Calculated properties

formula	space group	system	functional	remark	result
4H-SiC	#186	Mg$_{\mathrm{Si}}$–Ti$_{\mathrm{Si}}$ pair, both defects at cubic (k) sites of the Si sublattice, net magnetic moment 1 μB when the charge is -1 and 0 μB when it is -2	DD-r²SCAN + one-dimensional multiphonon theory with HSE06 coupling	from an extrapolated curve; other routes probably dominate; such values missed their lab check badly, and real capture can be far faster	hole capture cross section by direct multiphonon emission at 300 K for the defect in charge state -2 1.2e-16 cm²
gaseous SiH(NMe2)	-	name: (dimethylamido)hydridosilicon	G0W0@ωB97X-D3(BJ)//ωB97X-D3(BJ)	-	ionization energy of occupied level 7, counted from the highest, degenerate levels grouped 15.7 eV; ionization energy of occupied level 8, counted from the highest, degenerate levels grouped 16.0 eV; ionization energy of occupied level 9, counted from the highest, degenerate levels grouped 17.4 eV
monoclinic HfO$_2$	#14	Ca$_{\mathrm{Hf}}$–W$_{\mathrm{Hf}}$ pair, charge +1, spin 1/2, about C1 symmetry, nucleus: W with 7 O at 1.81 to 2.30 Å, part of the defect, 3.76 Å from the atom with the most spin	r²SCAN on HSE06 geometries	transition-metal guests' couplings missed their lab check; this charge is never the stable one; the isotropic part lacks core polarization; in a test radical the isotropic part was over 25% off the all-electron value	anisotropic ¹⁸³W hyperfine coupling constant b (A∥ = a + 2b) -0.07 MHz
ZrSi2	Cmcm	Sn migration by the vacancy mechanism, on Si's site, paired with a vacancy of Si, axes c < a < b	r²SCAN	this method missed its lab check	diffusion activation energy at constant vacancy concentration 1.04 eV
rhombohedral perovskite LaAlO$_3$	-	vanadium substituting for Al, most stable geometry for each charge state	r²SCAN	rough, as the host's stress is far from linear; the supercell may bias an open shell's anisotropy; not checked against measurements	slope of the defect formation energy versus biaxial strain in the (001) plane (tensile positive) for charge state 0 -143 meV/%; strain sensitivity of the defect formation energy under [100] uniaxial tensile stress, signed minimum over orientations (q = 0) -40 meV/%; strain derivative of the defect formation energy for uniaxial stress along [100] (tensile strain positive), charge state 0, maximum over defect orientations -22 meV/%
Ge(110):H, one H on each top Ge atom, after substituting Cl for 6.6 H per nm²	-	reaction H(surface) + HCl(g) → Cl(surface) + H2(g), A = 1.36 nm² per surface cell	r²SCAN+rVV10	this method missed its lab check on metals	average reaction energy from zero to this coverage -0.58 eV; coverage-averaged reaction energy, 4.4 nm⁻² → this coverage -0.36 eV
diamond(100)-(2×1), with one H on each dimer atom, after replacing 4.0 H per nm² by Br	-	A = 1.01 nm² per surface cell	r²SCAN+rVV10	this method missed its lab check on level shifts	HOMO level of the slab's upper half relative to vacuum -5.90 eV; local LUMO energy in the slab's upper half (vacuum level as zero) -1.67 eV
clean monoclinic ZrO$_2$($\bar{1}$11)	-	reaction N2H4 → NHNH2* + H* (dissociative adsorption), lateral cell size 1.33 nm²	r²SCAN+rVV10	-	ZPE contribution to E$_a$ (from the adsorbed state) -0.18 eV; zero-point energy of the transition state relative to that of the isolated reactants -0.07 eV; ΔE$_{ZPE}$ for reactant adsorption before reaction 0.11 eV; zero-point correction to the reaction energy from the separated reactants to the product 0.02 eV
Pt(CH$_2$)(CH$_3$)(CO)$_2$ + H$_2$O abstraction channel of the gas-phase Pt(CH$_3$)$_2$(CO)$_2$ + OH reaction	-	-	CCSD(T)//ωB97X-D3(BJ)	the same calculation in ωB97M-V missed its lab check on activation energies; its basis overbinds saddles with such heavy atoms, so the barrier is probably too low	enthalpy barrier at 298 K with respect to the free reactants on the doublet potential energy surface 0.0 kJ mol⁻¹
gas-phase dissociative ionization e⁻ + MnCp(CO)2(N2) → Mn(CO)2(N2)⁺ + Cp + 2 e⁻	-	-	ωB97M-V//ωB97X-D3(BJ)	-	0 K thermochemical limit for the reaction 10.25 eV
V_Si near the interface of SiO$_2$ on the 4H polytype of SiC, (11$\bar{2}$0) face	-	depth 0.7 Å on the 4H-SiC side of interface 1, 3C+1O coordination	HSE06	one site in one model; a metastable level; the defect moves or rebonds away from this site; includes a wider rearrangement of the stack; this method missed its lab check	E$_t$ − E$_v$ (+1/0), 4H-SiC 3.08 eV; (+1/0) level below E$_C$ of 4H-SiC 0.06 eV; (+1/0) charge transition level above the a-SiO$_2$ VBM 5.48 eV; (+1/0) charge transition level below the CBM of amorphous SiO$_2$ 1.99 eV
a-InZnO (In:Zn = 2:1)	-	O atom (bonded to 4 In; to 3 In without the defect; 2.64 Å from the defect) at an O vacancy (charge +2; the missing O was bonded to 3 In; nearest metals In at 2.3 Å, In at 2.3 Å, In at 2.4 Å, Zn at 3.1 Å and In at 3.6 Å)	HSE06 on r²SCAN geometries	such values missed their lab check; a learned potential made the glass	¹⁷O QCC (C_Q) 3.21 MHz
HfZrO$_4$	#7	Sr$_{\mathrm{Hf}}$–Vac$_{\mathrm{O}}$ pair, polar orthorhombic phase, Hf and Zr in alternate (001) planes, charge -1, spin 1/2, on the O site with 2 Hf and 1 Zr at a mean 2.11 Å, about C1 symmetry, nucleus: Zr with 7 O at 2.04 to 2.27 Å, 3.53 Å from the atom with the most spin	HSE06	the isotropic part lacks core polarization	axial hyperfine parameter b of ⁹¹Zr (defined by A∥ = a + 2b) -0.69 MHz
low-quartz SiO$_2$(0001), bare, siloxane-terminated	-	Al atom (bonded to O and 2 C, and to O of the surface) of intact adsorbed AlMe2(OiPr), adsorbed at an areal density of 0.70/nm²	r²SCAN ΔSCF on r²SCAN+rVV10 geometries	not checked against measurements	ΔE$_b$(Al 2p3/2) relative to the Al site with bonds to O and 2 C in an isolated Me2Al(OiPr) molecule -0.07 eV; initial-state part of the Al 2p3/2 shift (relative to Al bonded to O and 2 C in gaseous AlMe2(OiPr)) 0.73 eV; Al 2p3/2 CLS, final-state (screening) term, relative to Al bonded to O and 2 C in gaseous AlMe2(OiPr) -0.80 eV
gaseous Fe(iPr-amd)2	-	name: bis(N,N'-diisopropylacetamidinato)iron	binary-encounter-Bethe (BEB) theory on G0W0 levels//ωB97X-D3(BJ)	not checked against measurements	total electron impact ionisation cross-section at 50 eV 56.4 Å²; total electron impact ionisation cross-section at 70 eV 59.9 Å²; total electron impact ionisation cross-section at 100 eV 58.5 Å²; total electron impact ionisation cross-section at 200 eV 46.9 Å²; total electron impact ionisation cross-section at 500 eV 27.9 Å²; total electron impact ionisation cross-section at 1000 eV 17.0 Å²
dissociation step [Fe(CH$_3$N$_5$)$_2$(OH)$_2$(H$_2$O)$_2$]⁺ = [Fe(CH$_2$N$_5$)(CH$_3$N$_5$)(OH)$_2$(H$_2$O)$_2$] + H⁺ (aqueous)	-	ligand, in any protonation state: 5-aminotetrazolate	ωB97M-V/SMD//B3LYP-D4 with 12 explicit outer waters	this method missed its lab check; the method's mean absolute error on like measurements is 1.6 log units	acid dissociation exponent at 25 °C 3.9; standard Gibbs energy of reaction (Δ$_r$G°) at 25 °C 22.1 kJ mol⁻¹
monoclinic Ga$_2$O$_3$	-	In$_{\mathrm{Ga}}$–Vac$_{\mathrm{Ga}}$ pair, charge -1, spin 1, on the Ga site with 4 O at a mean 1.84 Å and the Ga site with 6 O at a mean 2.00 Å, about Cs symmetry, nucleus: O with 4 Ga at 1.87 to 2.09 Å, 2.74 Å from the atom with the most spin, mean of 2 alike	HSE06	-	¹⁷O isotropic hyperfine coupling constant -2.25 MHz; ¹⁷O dipolar hyperfine coupling T (A∥ = a$_{iso}$ + 2T) -2.35 MHz; ¹⁷O quadrupole coupling constant -2.16 MHz; η$_Q$ 0.44; Voronoi atomic spin population ρ 0.024 electrons; PAW-sphere s spin population of the atom 0.001 electrons
a-GaZnO (Ga:Zn = 1:1)	-	O atom (bonded to 2 Ga and 2 Zn at 1.85 to 2.32 Å), quenched structure 8, no defects	LAK on r²SCAN geometries	such values missed their lab check; a learned potential made the glass	¹⁷O QCC (C_Q) 4.48 MHz
the reactant complex of the gas-phase ligand exchange ZrCl4 + In(CH3)3 → Zr(CH3)Cl3 + In(CH3)2Cl	-	singlet	ωB97X-D3(BJ)	-	length of the Zr–Cl bond that is cleaved in the reaction 2.51 angstrom; Mayer bond order of the Zr–Cl bond broken in the reaction 0.70; length of the In–C bond that is cleaved in the reaction 2.20 angstrom; Mayer bond order of the In–C bond broken in the reaction 0.78; r_Zr–C (bond formed during the reaction) 2.73 angstrom; Zr-C MBO (bond formed on reaction) 0.33
β-ZrF$_4$(100) plus one ZrF$_4$ formula unit	-	reaction Zr(OCH3)* + F* + CH3OH(g) → Zr(OCH3)2* + HF(g) at the added Zr atom (originally bonded to 6 F), A = 1.54 nm² per surface cell	ωB97M-V//r²SCAN+rVV10	not checked against measurements; a state may be metastable	ligand-uptake reaction energy 0.11 eV
pristine TiN (100) facet	-	S atom (in FS; bonded to F, and to 2 Ti of the surface) of reacted SF4 (split into FS (on Ti) and 3 × F (on Ti)), adsorbed at an areal density of 0.86/nm²	r²SCAN+rVV10	other products may be lower	bond distance R(S–F) 1.66 angstrom; distance from S to the nearest surface Ti atom 2.46 angstrom; longest S–Ti(surf) bond length 2.57 angstrom; height along the surface normal, measured from the adsorbate-free slab's topmost heavy atom 1.9 angstrom
initially clean Cu(110) with 16.7 Cl atoms added per nm²	-	recoil ejection of Cl from the surface, Cl sitting 2.61 Å below the top atom, 2-fold coordinated to substrate Cu, kicked straight out along the normal, lateral cell area 0.72 nm², 0 K	r²SCAN molecular dynamics	not checked against measurements	outward kinetic energy of the emitted chlorine atom far from the surface, estimated for a recoil of 5.866 eV 0.43 eV; outward kinetic energy of the emitted chlorine atom far from the surface, estimated for a recoil of 6.571 eV 1.41 eV
reconstructed β-Si$_3$N$_4$(0001) surface, free of adsorbates	-	one impact of a neutral 25 eV O atom, impinging along the normal, 0.1 Å from the highest Si atom, its line 0.10 Å from an Si 0.6 Å down from the top and 1.66 Å from an N at the top, 0 K slab, depth counted downward from the host's highest atom, negative above it	r²SCAN molecular dynamics	one trajectory, not a mean	E$_k$(slab) after 28.7 fs 10.94 eV; E$_k$(slab) after 39.3 fs 5.68 eV; E$_k$(slab) after 49.4 fs 5.00 eV; E$_k$(slab) after 90 fs 4.47 eV; E$_k$(slab) after 214.1 fs 5.34 eV
the gas-phase dissociation As(OH)(OiPr)2 → As(OH)(OiPr) + OiPr	-	-	B2GP-PLYP-D3(BJ)//ωB97X-D3(BJ)	not checked against measurements	BDE(0 K) 3.50 eV